formula, case, theory, remark, result
I-precovered Ru(0001) (5.9 I per nm²) with adsorbed CF, simulation cell of 1.02 nm² in the surface plane, rev-vdW-DF2, this method missed its lab check on clean surfaces, E_f [CH4(g)/HF(g)/H2(g) reference] 1.49 eV; ΔE_ads relative to the clean surface (positive = weaker adsorption) 0.45 eV
oxygen interstitial (O_i) in a-In-Ga-Zn-O with In:Ga:Zn = 2:1:3, "at a site where it rests at charge 0 as a peroxide ion, with O bonded to Zn at 2.01 Å, Ga at 2.13 Å, Zn at 2.39 Å, and O bonded to Zn at 1.98 Å, Zn at 2.09 Å, In at 2.50 Å, Fermi level at the conduction band minimum, against ½O2", r²SCAN, "a learned potential made the glass; not checked against measurements, and a related check on crystals missed; one site in one model; includes a lasting rearrangement of the glass", E_f (q = -2) -0.11 eV
ZrHF3 adsorbed on Al-terminated D023-ZrAl3(110), -, optB88-vdW//rev-vdW-DF2, the same calculation in rev-vdW-DF2 missed its lab check, "E_form (ref. Zr(s), HF(g), H2(g)) -7.11 eV"
SiHC(CH3)(NCH3)2/Ni(111), -, optB88-vdW//rev-vdW-DF2, "the same calculation in rev-vdW-DF2 missed its lab check; some starts fell apart, so it may be short-lived", formation energy w.r.t. CH4(g) + NH3(g) + SiH4(g) + H2(g) 3.52 eV
CH2NC adsorbed on RuAl(110) exposing both Al and Ru atoms, -, r²SCAN+rVV10//rev-vdW-DF2, the same calculation in rev-vdW-DF2 missed its lab check; the slab's lower magnetic state isn't used, E_f [CH4(g)/NH3(g)/H2(g) reference] 3.15 eV
HCO adsorbed at 15.3 Si nm⁻² precoverage on the Ni-terminated δ-Ni2Si(100) surface (axes b<a<c), simulation cell of 1.05 nm² in the surface plane, optB88-vdW//rev-vdW-DF2, the same calculation in rev-vdW-DF2 missed its lab check on clean surfaces, E_f [CH4(g)/H2O(g)/H2(g) reference] 0.86 eV; ΔE_ads relative to the clean surface (positive = weaker adsorption) -0.52 eV
HCO adsorbed on Mo(110) precovered with 6.2 I per nm², 1.12 nm² cell, r²SCAN+rVV10//rev-vdW-DF2, the same calculation in rev-vdW-DF2 missed its lab check on clean surfaces, E_f [CH4(g)/H2O(g)/H2(g) reference] 0.99 eV; ΔE_ads relative to the clean surface (positive = weaker adsorption) 0.74 eV
HCO* on Ir(111) with C5H5 preadsorbed at 1.9 nm⁻², simulation cell of 1.61 nm² in the surface plane, RPBE//rev-vdW-DF2, the same calculation in rev-vdW-DF2 missed its lab check on clean surfaces; the layer has a lower arrangement that the search missed, E_f [CH4(g)/H2O(g)/H2(g) reference] 1.96 eV